According to PBEsol, F6 Si1 Tl2 in Fm3̄m has a bulk modulus B of 25 GPa.
According to PET-OMAD-S (machine-learned potential), Pb2 Se1 Te1 in P4/mmm has a bulk modulus B of 44 GPa.